Computed values

1. wurtzite gallium phosphide (space group P63mc, #186): PBEsol polycrystalline shear modulus in the Voigt-Reuss-Hill approximation 52.58 GPa, modulus of elasticity (Hill average) 130.7 GPa, ΔE relative to the ZB phase 8.72 meV per atom, Poisson's ratio (Hill) 0.242, theoretical Vickers hardness (H_v, empirical model) 7.940 GPa [observed: GaP (F-43m): shear modulus = 56 GPa (polycrystal, 298 K), Young's modulus = 142 GPa, Poisson's ratio = 0.31 (single crystal); GaP (sphalerite, F-43m): Vickers hardness = 940 kgf/mm² (50 g load, square pyramid)]